Q: What does DFT-PBEsol give for baddeleyite-type (P21/c) Hf0.5Zr0.5O2 with Ge substituting 6.25% of the cations and uncompensated vacancies on 3.12% of the O sites (relaxed lattice parameters and positions (zero stress), one Hf15Zr15Ge2O62 SQS, no configurational averaging) (remark: not checked against measurements)?
A: The mean static permittivity (at fixed strain) is 20.2, the mean optical permittivity is 5.26, the lowest principal static permittivity (at fixed strain) is 17.5, the middle principal static permittivity (at fixed strain) is 20.8 and the highest principal static permittivity (at fixed strain) is 22.3.

Q: What does DFT (LDA) give for tetragonal (P42/nmc) Hf0.5Zr0.5O2 with Zn on 6.25% of the cation sites and compensating vacancies on 3.12% of the O sites (stress-free, one quasi-random Hf15Zr15Zn2O62 cell) (remark: the same calculation in r2SCAN+rVV10 missed its lab check)?
A: The mean static permittivity (at fixed strain) is 36.6, the lowest principal static permittivity (at fixed strain) is 21.5, the middle principal static permittivity (at fixed strain) is 39.9 and the highest principal static permittivity (at fixed strain) is 48.4.